Calculated properties

Formula, Space group, Case, Functional, Remark, Result
PdSe2, Pa-3, "neutral V_Pd defect, supercell of 24 atoms", PBE, -, density of states within about 0.4 eV of the Fermi energy 0.574 states/eV per atom
BaHfGe2Cl, Cc, "Sn_Ge defect (4-fold site), dopant: Sn, 25%", AM05, -, density of states within about 0.4 eV of the Fermi energy 0.436 states/eV per atom
Hf10CuSn7, P-31m, -, PBE, -, density of states within about 0.4 eV of the Fermi energy 0.602 states/eV per atom
B2 CoGa, -, "Ge_Ga defect, 1 out of 16", PBE, -, density of states within about 0.4 eV of the Fermi energy 0.599 states/eV per atom; spin polarisation of the electronic states near the Fermi level 17.84 %; total spin magnetic moment of the cell 3.674 μB; largest on-site spin moment 0.272 μB
orthorhombic RuB2, -, -, PBEsol, -, density of states within about 0.4 eV of the Fermi energy 0.257 states/eV per atom
NbMoSe2Te2, P-6m2, "Ta_Nb defect, 1 out of 4", PBE, doubtful, density of states within about 0.4 eV of the Fermi energy 0.429 states/eV per atom
Hf2Ti4C3N3, Cm, -, PBEsol, -, density of states within about 0.4 eV of the Fermi energy 0.292 states/eV per atom
B5N3As2, R3m, "Sn_As defect (site 2 of 2), dopant: Sn, 16.7%", GFN1-xTB (tight binding), -, density of states within about 0.4 eV of the Fermi energy 0.047 states/eV per atom
V2TaMoC4, C2/m, "neutral v_C defect (next to 1 Mo, 2 Ta and 3 V), supercell of 32 atoms", PBEsol, -, density of states within about 0.4 eV of the Fermi energy 0.496 states/eV per atom
L12 AgAu3, -, -, r2SCAN, -, density of states within about 0.4 eV of the Fermi energy 0.270 states/eV per atom
SnSi5Ge5C, Pm, "neutral Cu_i defect, supercell of 24 atoms", PBEsol, -, density of states within about 0.4 eV of the Fermi energy 0.148 states/eV per atom
WRuO4, Cmmm, "N_O defect (next to 2 Ru and 1 W), -2% biaxial strain in the (010) plane ({110} in the parent tetragonal cell), 1/16 doping", PBEsol, -, density of states within about 0.4 eV of the Fermi energy 0.454 states/eV per atom